* amorphous HfO₂ with 6.7 OH/nm², reaction Hf(NMe2)4 → HfC8H24N4(H)* (in which the surface's O-H bond parts, with what it took from the surface in brackets; Hf(NMe2)4 = tetrakis(dimethylamido)hafnium) at a full inhibitor layer of butanoic acid (bound by nPrCOOH + OH* → C4H7O2* + H2O; 5.0 per nm²), less one molecule per cell,, 1.19 nm² slab cell, gas phase at 10 Pa: transition-state theory on HSE06-D3(BJ)//r2SCAN+rVV10 (remark: not checked against measurements; one patch of a glass that a learned potential made; with estimated vibrations) log10(k/s⁻¹) from the adsorbed state at 250 °C -2.0